{"compound": "Ti3Al", "space_group": "P63/mmc", "system": "Fe substituting for Ti, 1 in 18", "method": "PBEsol", "ΔE_sub [eV]": 0.6}
{"compound": "Cd1 S3 Se1 Zn3", "space_group": "Pma2, no. 28", "system": "Al_Cd center, sublattice concentration 1/4", "method": "r2SCAN", "remark": "doubtful", "ΔE_sub [eV]": 0.6}
{"compound": "Cu1 H2 O5 Se1", "space_group": "P1̄, no. 2", "system": "P_O center (site 5 of 5), sublattice concentration 1/20", "method": "SevenNet-l3i5 (machine-learned potential)", "ΔE_sub [eV]": 2.7}
{"compound": "Ta4W5", "space_group": "I4/mmm", "system": "Nb substituting for W (next to 8 W), 1 in 15", "method": "vdW-DF3-opt2", "remark": "doubtful: it includes the strain energy of another functional's geometry", "ΔE_sub [eV]": 0.1}
{"compound": "C2 Hf4 In1 Zn1", "space_group": "P6̄m2, no. 187", "system": "Cd_In center, sublattice concentration 1/4", "method": "r2SCAN", "ΔE_sub [eV]": 0.8}
{"compound": "Ge4 Ir1", "space_group": "P3₁21, no. 152", "system": "Pt_Ge center (site 2 of 3), sublattice concentration 1/24", "method": "AM05", "remark": "doubtful: it includes the strain energy of another functional's geometry", "ΔE_sub [eV]": 0.4}
{"compound": "Ca3 La3 Pd4", "space_group": "C2, no. 5", "system": "Pt_Pd center (site 1 of 3), sublattice concentration 1/12", "method": "AM05", "remark": "doubtful: it includes the strain energy of another functional's geometry", "ΔE_sub [eV]": -0.6}
{"compound": "Al4 As3 Sb1", "space_group": "Cm, no. 8", "system": "Ga_Al center (site 3 of 6), sublattice concentration 1/24", "method": "r²SCAN+D3(BJ)", "ΔE_sub [eV]": 0.4}
{"compound": "Hg1 Mg1 Se2", "space_group": "P1, no. 1", "system": "Sb_Hg center (site 1 of 2), sublattice concentration 1/8", "method": "HSE06", "remark": "doubtful: it includes the strain energy of another functional's geometry", "ΔE_sub [eV]": 1.6}
{"compound": "Ag2 In1 Mg2", "space_group": "P4/mbm, no. 127", "system": "Sn_In center, sublattice concentration 1/6", "method": "MS-B86bl", "remark": "doubtful: it includes the strain energy of another functional's geometry", "ΔE_sub [eV]": 0.1}
{"compound": "rock-salt ZrN", "space_group": "Fm3̄m, no. 225", "system": "Pt_Zr center, sublattice concentration 1/27", "method": "rev-vdW-DF2", "remark": "doubtful: it includes the strain energy of another functional's geometry", "ΔE_sub [eV]": 5.7}
{"compound": "L12 AuCu₃", "system": "Ga_Cu center, sublattice concentration 1/24", "method": "SevenNet-l3i5 (machine-learned potential)", "ΔE_sub [eV]": -0.2}
{"compound": "Hf2S", "space_group": "P63/mmc", "system": "Au substituting for Hf, 1 in 16", "method": "PBEsol", "ΔE_sub [eV]": 1.1}
{"compound": "Al3 Co2 Pt1 Zr3", "space_group": "P6̄2m, no. 189", "system": "Rh_Co center, sublattice concentration 1/6", "method": "OFR2", "remark": "doubtful: it includes the strain energy of another functional's geometry", "ΔE_sub [eV]": -0.9}
{"compound": "Bi2 O9 Si3", "space_group": "P6₃/m, no. 176", "system": "H_O center (next to 2 Si), sublattice concentration 1/18", "method": "revTPSS", "remark": "doubtful: it includes the strain energy of another functional's geometry", "ΔE_sub [eV]": 6.4}
{"compound": "A15 Ti₃Pt", "system": "Zn_Pt center, sublattice concentration 1/8", "method": "r²SCAN+D3(BJ)+SOC", "ΔE_sub [eV]": 2.2}
{"compound": "Mg3 Ru1 Sc2", "space_group": "P4/mmm, no. 123", "system": "Ca_Mg center (next to 12 Mg), sublattice concentration 1/27", "method": "r2SCAN", "ΔE_sub [eV]": 0.3}
{"compound": "In3PAs2", "space_group": "Pm", "system": "Te substituting for P (site 1 of 2), 1 in 4", "method": "LDA", "remark": "doubtful: it includes the strain energy of another functional's geometry", "ΔE_sub [eV]": 0.3}
{"compound": "Al3 Ga2 N5", "space_group": "Imm2, no. 44", "system": "Si_Ga center, sublattice concentration 1/10", "method": "r²SCAN+D3(BJ)-ATM", "remark": "doubtful: it includes the strain energy of another functional's geometry", "ΔE_sub [eV]": 0.6}
{"compound": "MnFeCo2Ni4", "space_group": "C2/m", "system": "Ti substituting for Mn, 1 in 4", "method": "BEEF-vdW", "remark": "doubtful: it includes the strain energy of another functional's geometry", "ΔE_sub [eV]": -1.1}
{"compound": "Hg2CuTi-type Mn₂CoGa", "system": "Al_Co center, sublattice concentration 1/8", "method": "N12", "remark": "doubtful: it includes the strain energy of another functional's geometry", "ΔE_sub [eV]": 0.5}
{"compound": "Mg6 O8 Zr1", "space_group": "Fm3̄m, no. 225", "system": "S_O center (5-fold site), sublattice concentration 1/32", "method": "r²SCAN+D3(BJ)", "ΔE_sub [eV]": 3.7}
{"compound": "Cd2Hg2SeTe3", "space_group": "Pm", "system": "Ag substituting for Cd (next to 1 Se and 3 Te), 1 in 8", "method": "PBEsol", "ΔE_sub [eV]": 1.2}
{"compound": "Cl1 I2 Li3", "space_group": "Imm2, no. 44", "system": "Te_I center, sublattice concentration 1/10", "method": "r2SCAN", "ΔE_sub [eV]": 2.4}
{"compound": "Br1 Rh1 Te1", "space_group": "P3m1, no. 156", "system": "Mn_Rh center, sublattice concentration 1/9", "method": "r²SCAN+rVV10", "ΔE_sub [eV]": -0.3}
{"compound": "B1 Ba1 Ir2 P1", "space_group": "I4mm, no. 107", "system": "Al_B center, sublattice concentration 1/5", "method": "PET-OMAD-S (machine-learned potential)", "ΔE_sub [eV]": -0.3}
{"compound": "Mg2 Rh3 W1", "space_group": "P4/mmm, no. 123", "system": "Sn_Mg center, sublattice concentration 1/8", "method": "r²SCAN+SOC", "ΔE_sub [eV]": -0.7}
{"compound": "ζ-Cu₁₀Sn₃", "space_group": "P6₃/m, no. 176", "system": "Ag_Cu center (site 1 of 4), sublattice concentration 1/20", "method": "PBEsol", "ΔE_sub [eV]": 0.1}
{"compound": "In1 Mg3", "space_group": "P6₃/mmc, no. 194", "system": "Pb_In center, sublattice concentration 1/12", "method": "PBEsol", "remark": "doubtful", "ΔE_sub [eV]": 0.1}
{"compound": "Al5 Mo1 Rh1 W1", "space_group": "P4/mmm, no. 123", "system": "Zn_Al center (next to 6 Al, 2 Mo, 2 Rh and 2 W), sublattice concentration 1/20", "method": "optB86b-vdW", "remark": "doubtful: it includes the strain energy of another functional's geometry", "ΔE_sub [eV]": 0.6}
{"compound": "Ge1 Sb2 Te4", "space_group": "R3m, no. 160", "system": "Ag_Sb center (site 2 of 2), sublattice concentration 1/8", "method": "mBEEF", "remark": "doubtful: it includes the strain energy of another functional's geometry", "ΔE_sub [eV]": 0.5}
{"compound": "Al1 Au2 Zr3", "space_group": "Fd3̄m, no. 227", "system": "Cu_Au center, sublattice concentration 1/8", "method": "PBEsol", "ΔE_sub [eV]": 0.7}